{"compound": "Al2Pd5Y", "space_group": "I4/mmm", "method": "DFT-r2SCAN", "net magnetization [Bohr magnetons per atom]": 0.00}
{"compound": "SmBS3", "space_group": "Pna21", "method": "DFT-r2SCAN", "formation energy per atom [eV per atom]": -1.46}
{"compound": "LaBiO2Se", "space_group": "P4/mmm", "method": "DFT-r2SCAN", "ρ [g/cm³]": 7.74, "energy above the convex hull of competing phases [meV atom⁻¹]": 51, "atomization energy per atom [eV per atom]": 5.08}
{"compound": "Re2Mo3Ba3Cs2O20", "space_group": "Cc", "method": "DFT-r2SCAN", "net magnetization [Bohr magnetons per atom]": 0.00}